Calculated properties

## ZnHgGeTe4 [#5]
r2SCAN results
Hg2GeTe4–Zn2GeTe4 mixing energy (I-4 endmembers as reference): 13.52 meV per atom